Simulation summary

compound  system  functional  remark  result
the transition state of the gas-phase reaction HfCl4 + Si(OH)(OSiH3)3 → Hf(OSi(OSiH3)3)Cl3 + HCl  singlet path; second reactant: a molecular model of a lone silanol; surface modeled: silica  ωB97X-D3(BJ)  another of the model's groups binds in the highest saddle, which may lie too low  magnitude of the imaginary vibrational frequency 475 cm-1; hafnium–oxygen interatomic distance for the additional bond joining the reactants 2.32 Å; Mayer bond order of the additional Hf–O bond between the two reactants 0.30; total Hirshfeld charge of the reactant 1 fragment 0.00 e
IrF6 + Al(C2H5)3 → Ir(C2H5)F5 + Al(C2H5)2F TS (ligand exchange, gas phase)  quartet path, step 2 of 2  ωB97X-D3(BJ)  -  magnitude of the imaginary vibrational frequency 201 cm-1; fluorine–aluminum interatomic distance for the additional bond joining the reactants 1.87 Å; Mayer bond order of the additional F–Al bond between the two reactants 0.50; total Hirshfeld charge of the reactant 1 fragment -0.24 e; α minus β electron population on the first reactant's atoms 2.27
transition state for the protolysis reaction Al(CH3)3 + HN(CH3)2 → Al(N(CH3)2)(CH3)2 + CH4 in the gas phase  singlet pathway  ωB97X-D3(BJ)  -  magnitude of the imaginary vibrational frequency 1488 cm-1; aluminum–hydrogen interatomic distance for the additional bond joining the reactants 1.80 Å; Mayer bond order of the additional Al–H bond between the two reactants 0.18; total Hirshfeld charge of the reactant 1 fragment -0.03 e
TS of the addition channel leading to Mo(SiH3O)(OH)Cl2 in the gas-phase reaction of MoO2Cl2 with SiH4  singlet pathway  ωB97X-D3(BJ)  -  magnitude of the imaginary vibrational frequency 1392 cm-1; molybdenum–silicon interatomic distance for the additional bond joining the reactants 3.34 Å; Mayer bond order of the additional Mo–Si bond between the two reactants 0.26; molybdenum–hydrogen interatomic distance for the additional bond joining the reactants 2.38 Å; Mayer bond order of the additional Mo–H bond between the two reactants 0.14; total Hirshfeld charge of the reactant 1 fragment -0.05 e
gas-phase silyl-transfer TS leading from the reactants NbF5 and Si2H6 to the products Nb(SiH3)F4 and SiH3F  singlet pathway  ωB97X-D3(BJ)  -  magnitude of the imaginary vibrational frequency 256 cm-1; niobium–silicon interatomic distance for the additional bond joining the reactants 3.15 Å; Mayer bond order of the additional Nb–Si bond between the two reactants 0.18; niobium–hydrogen interatomic distance for the additional bond joining the reactants 2.08 Å; Mayer bond order of the additional Nb–H bond between the two reactants 0.30; total Hirshfeld charge of the reactant 1 fragment -0.16 e
transition state of the gas-phase abstraction Co(acac)2 + H → Co(CH3C(O)CHC(CH2)O)(acac) + H2  quintet path; acac: acetylacetonate  ωB97X-D3(BJ)  -  magnitude of the imaginary vibrational frequency 1495 cm-1; total Hirshfeld charge of the reactant 1 fragment 0.01 e; α minus β electron population on the first reactant's atoms 3.54
transition state for the protolysis reaction NbF5 + CH3CH(CH3)OH → Nb(CH3CH(CH3)O)F4 + HF in the gas phase  singlet pathway  ωB97X-D3(BJ)  -  magnitude of the imaginary vibrational frequency 438 cm-1; total Hirshfeld charge of the reactant 1 fragment -0.09 e
saddle point for HfI4 + SiH3NHSiH3 → Hf(N(SiH3)2)I3 + HI on the gas-phase potential energy surface  singlet path; second reactant: a molecular model of an imide bridge; surface modeled: silicon nitride  ωB97X-D3(BJ)  another of the model's groups binds in the highest saddle, which may lie too low  magnitude of the imaginary vibrational frequency 561 cm-1; hafnium–silicon interatomic distance for the additional bond joining the reactants 2.89 Å; Mayer bond order of the additional Hf–Si bond between the two reactants 0.24; hafnium–hydrogen interatomic distance for the additional bond joining the reactants 2.33 Å; Mayer bond order of the additional Hf–H bond between the two reactants 0.20; total Hirshfeld charge of the reactant 1 fragment 0.06 e
TS(RhCl(CO) + CH4 → RhH(CH3)Cl(CO), gas-phase oxidative addition)  singlet pathway  ωB97X-D3(BJ)  -  magnitude of the imaginary vibrational frequency 863 cm-1; total Hirshfeld charge of the reactant 1 fragment -0.07 e
transition state of the gas-phase oxidative addition Ru(cod)(CO)2 + H2 → RuH2(cod)(CO)2  singlet path, step 2 of 2; cod: 1,5-cyclooctadiene  ωB97X-D3(BJ)  -  magnitude of the imaginary vibrational frequency 459 cm-1; total Hirshfeld charge of the reactant 1 fragment 0.06 e
transition structure for forming TiF3 and CH3F from TiF4 and CH3 by gas-phase abstraction  on the S = 1/2 spin surface  ωB97X-D3(BJ)  -  magnitude of the imaginary vibrational frequency 1093 cm-1; titanium–carbon interatomic distance for the additional bond joining the reactants 3.33 Å; Mayer bond order of the additional Ti–C bond between the two reactants 0.33; total Hirshfeld charge of the reactant 1 fragment -0.23 e; α minus β electron population on the first reactant's atoms 0.54
transition state of the gas-phase oxidative addition Ir(acac)(cod) + SiH4 → IrH(SiH3)(acac)(cod)  singlet path; acac: acetylacetonate, cod: 1,5-cyclooctadiene  ωB97X-D3(BJ)  -  magnitude of the imaginary vibrational frequency 53 cm-1; total Hirshfeld charge of the reactant 1 fragment 0.00 e
transition structure for forming MoOF3 and CH3F from MoOF4 and CH3 by gas-phase abstraction  on the S = 1/2 spin surface  ωB97X-D3(BJ)  -  magnitude of the imaginary vibrational frequency 812 cm-1; molybdenum–carbon interatomic distance for the additional bond joining the reactants 3.49 Å; Mayer bond order of the additional Mo–C bond between the two reactants 0.30; total Hirshfeld charge of the reactant 1 fragment -0.21 e; α minus β electron population on the first reactant's atoms 0.42
transition structure for forming Si(CH3)3 and H2O from SiH(CH3)3 and OH by gas-phase abstraction  on the S = 1/2 spin surface  ωB97X-D3(BJ)  -  magnitude of the imaginary vibrational frequency 104 cm-1; total Hirshfeld charge of the reactant 1 fragment -0.01 e; α minus β electron population on the first reactant's atoms 0.03
transition state of the gas-phase abstraction Ir(MeCp)(cod) + OH → Ir(cyclo[CH2CH2CHCHCH2CHCHCH])(MeCp) + H2O  doublet path; cod: 1,5-cyclooctadiene  ωB97X-D3(BJ)  -  magnitude of the imaginary vibrational frequency 645 cm-1; total Hirshfeld charge of the reactant 1 fragment 0.14 e; α minus β electron population on the first reactant's atoms 0.31
the transition state of the gas-phase addition OsO4 + HCl → OsO3(OH)Cl  singlet path  ωB97X-D3(BJ)  -  magnitude of the imaginary vibrational frequency 1053 cm-1; total Hirshfeld charge of the reactant 1 fragment 0.13 e
transition state for CH3CH2OH + Si(NH2)4 → NH3 + Si(NH2)3(OCH2CH3) in the gas phase  singlet path; second reactant: a molecular model of an amino group; surface modeled: silicon nitride  ωB97X-D3(BJ)  -  magnitude of the imaginary vibrational frequency 960 cm-1; total Hirshfeld charge of the reactant 1 fragment -0.09 e
the transition state of the gas-phase protolysis Ru(C2H5)Cp(CO)2 + HCOOH → Ru(HCOO)Cp(CO)2 + C2H6  singlet path, step 1 of 2  ωB97X-D3(BJ)  -  magnitude of the imaginary vibrational frequency 919 cm-1; ruthenium–hydrogen interatomic distance for the additional bond joining the reactants 1.95 Å; Mayer bond order of the additional Ru–H bond between the two reactants 0.17; total Hirshfeld charge of the reactant 1 fragment 0.47 e
saddle point for HfCl4 + Si(OH)(CH3)(OSiH3)2 → Hf(OSi(CH3)(OSiH3)2)Cl3 + HCl on the gas-phase potential energy surface  singlet path; second reactant: a molecular model of a silanol beside a methyl; surface modeled: a low-k organosilicate  ωB97X-D3(BJ)  another of the model's groups binds in the highest saddle, which may lie too low  magnitude of the imaginary vibrational frequency 442 cm-1; hafnium–oxygen interatomic distance for the additional bond joining the reactants 2.31 Å; Mayer bond order of the additional Hf–O bond between the two reactants 0.31; total Hirshfeld charge of the reactant 1 fragment -0.04 e
transition state of the gas-phase ligand exchange MoHCp(CO)3 + AlH3 → MoH2(CO)3 + AlH2Cp  step 1 of the 2-step path with 2S+1 = 1  ωB97X-D3(BJ)  -  magnitude of the imaginary vibrational frequency 250 cm-1; molybdenum–aluminum interatomic distance for the additional bond joining the reactants 3.04 Å; Mayer bond order of the additional Mo–Al bond between the two reactants 0.19; total Hirshfeld charge of the reactant 1 fragment 0.19 e
transition state of the gas-phase ligand exchange Ir(MeCp)(chd) + AlH3 → IrH(chd) + AlH2(MeCp)  singlet path, step 1 of 2; chd: 1,3-cyclohexadiene  ωB97X-D3(BJ)  -  magnitude of the imaginary vibrational frequency 315 cm-1; iridium–aluminum interatomic distance for the additional bond joining the reactants 2.78 Å; Mayer bond order of the additional Ir–Al bond between the two reactants 0.28; total Hirshfeld charge of the reactant 1 fragment 0.26 e
transition state of the gas-phase reaction Hf(CH3)2Cp2 + C6H5OH → Hf(OC6H5)(CH3)2Cp + CpH  singlet path; second reactant: a molecular model of a phenolic hydroxyl; surface modeled: an oxidised carbon mask, or a resist  ωB97X-D3(BJ)  -  magnitude of the imaginary vibrational frequency 1242 cm-1; total Hirshfeld charge of the reactant 1 fragment -0.01 e
transition state of the gas-phase protolysis Si(CH3)3(N(CH3)2) + HI → SiI(CH3)2(N(CH3)2) + CH4  singlet pathway  ωB97X-D3(BJ)  -  magnitude of the imaginary vibrational frequency 678 cm-1; total Hirshfeld charge of the reactant 1 fragment 0.37 e
the transition state of the gas-phase reaction MoOCl4 + Si(OH)(OSiH3)3 → MoO(OH)Cl3 + SiCl(OSiH3)3  singlet path; second reactant: a molecular model of a lone silanol; surface modeled: silica  ωB97X-D3(BJ)  -  magnitude of the imaginary vibrational frequency 71 cm-1; total Hirshfeld charge of the reactant 1 fragment 0.12 e